Simulation summary

When trigonal Hf3Nb3C4 (hafnium niobium carbide) in P3m1 is calculated with r²SCAN, the density of electronic states g(E) within roughly 0.2 eV on either side of the Fermi level is 0.589 states/eV per atom. When cubic HfPtSi (hafnium platinum silicide) in F-43m is calculated with PET-MAD-S 1.6+D3(BJ) (machine-learned potential), the aggregate compressional wave velocity V_P is 4.728 km/s, the transverse wave speed c_T in a polycrystalline solid is 2.399 km/s and the Debye characteristic temperature from elastic data is 303.4 K. When CO2 in P3221 is calculated with HSE06@PBE, the computed VBM–CBM gap is 8.5 eV. When tetragonal ClNPt2 in P-4m2 ((001) biaxial strain, ε = +1.6%) is calculated with LAK, the mean atomic volume is 17 Å³/atom. When tetragonal BaLi2Se2 (barium lithium selenide) in I4/mmm is calculated with DFT-LDA, the m_e* is 0.40 m₀. We ran HSE06@PBE on tetragonal GaAl4P5 (gallium aluminum phosphide) in I-4 and found that its computed VBM–CBM gap is 2.4 eV. We ran revTPSS on tetragonal TiNbN2 (titanium niobium nitride) in P4/mmm and found that its density of electronic states g(E) within roughly 0.2 eV on either side of the Fermi level is 0.465 states/eV per atom and its average band velocity magnitude at E_F is 7.869 10⁵ m/s. We ran PET-OMat-S (machine-learned potential) on a nanosheet of WMoS4 (tungsten molybdenum sulfide) (uniaxial strain ε_yy = +6%, y in-plane and ⊥ shortest lattice vector) and found that its frequency of the lowest Γ-point optical mode (negative values denote imaginary frequencies) is 135.9 cm-1. When Sr2PbGeO6 in Fm-3m is calculated with r²SCAN, the formation energy is -2.2 eV/atom. When rhombohedral GaAl3O6 (gallium aluminum oxide) in R-3 (R-3 configuration, 50% heteroatomic pairs) is calculated with DFT-LDA (remark: doubtful: it includes the strain energy of another functional's geometry), the energy difference ΔE with respect to the R3 ordered configuration is 3.794 meV atom⁻¹. When Zn5S4Se in I-4m2 is calculated with LAK (remark: doubtful: the cell isn't fully relaxed), the computed VBM–CBM gap is 2.7 eV. We ran DFT-LDA on monoclinic GeN4Si2 in P2_1/m (ε = +2% along [100], all other strain components zero) and found that its hole effective mass m_h* harmonically averaged over directions is 1.176 m₀, its E_strained − E_unstrained is 4.729 meV atom⁻¹ and its uniaxial stress (tension positive) is 7.152 GPa. When FeNi3 in I4/mmm is calculated with GGA-PBE, the Drude plasma frequency for light polarized along c is 5.618 eV, the orientation-averaged ρλ product is 7.819 10⁻¹⁶ Ω m², the resistivity–mean free path product in the basal plane is 8.403 10⁻¹⁶ Ω m² and the ρ × λ parallel to the c axis is 6.866 10⁻¹⁶ Ω m². We ran GGA-PBE on cubic VGa3 intermetallic in Pm-3n (remark: not the ground state) and found that its density of electronic states g(E) within roughly 0.2 eV on either side of the Fermi level is 1.054 states/eV per atom, its spin polarization ratio near the Fermi energy is 31.77 % and its maximum local spin moment is 1.745 μB. When orthorhombic CoNi4Si10 (cobalt nickel silicide) in Immm is calculated with PET-OMat-S (machine-learned potential), the formation energy is -0.4 eV/atom. When monoclinic W3Mo2 intermetallic in C2/m ((001) biaxial strain, ε = -0.8%) is calculated with GGA-PBEsol, the density of electronic states g(E) within roughly 0.2 eV on either side of the Fermi level is 0.522 states/eV per atom, the E_strained − E_unstrained is 3.735 meV atom⁻¹ and the average in-plane stress (σ_xx + σ_yy)/2 (tensile > 0) is -4.673 GPa. We ran MACE-MPA-0 (machine-learned potential) on tetragonal TaTiIr2 intermetallic in P4/mmm (remark: without LO-TO splitting) and found that its maximum zone-center phonon frequency (no LO-TO splitting) is 255 cm-1. When cubic LiScIr4O8 (lithium scandium iridium oxide) in F-43m is calculated with MACE-MPA-0 (machine-learned potential), the frequency of the lowest Γ-point optical mode (negative values denote imaginary frequencies) is 80.69 cm-1. When rhombohedral CdGeMgO6Sn in R3 is calculated with SevenNet-l3i5 (machine-learned potential), the incompressibility is 135 GPa. When triclinic Cs4H4O16SSe3 in P1 (shear strain of +6.75% between the [100] and [010] directions) is calculated with HSE06@PBE, the computed smallest direct gap is 5.760 eV. We ran PBE+D3(BJ) on rhombohedral MoSeTe in R3m and found that its a is 3.393 Å, its c lattice constant is 19.65 Å, its ρ_calc is 7.691 g/cm³, its mean distance to the closest neighbouring atom is 2.595 Å, its minimum first-shell coordination distance d_min of Mo is 2.537 Å and its longest Mo bond length in the first coordination shell is 2.712 Å. We ran PET-MAD-S 1.6 (machine-learned potential) on orthorhombic AgGaSSe in I2_12_12_1 ((001) biaxial strain, ε = -2%) and found that its mean atomic volume is 23 Å³/atom. We ran HSE on a nanosheet of GeSb2Se4 and found that its computed smallest direct gap is 0.630 eV. We ran GGA-PBEsol on monoclinic Ge2N4Sn in Cc (remark: doubtful) and found that its static dielectric constant ε_0 is 16.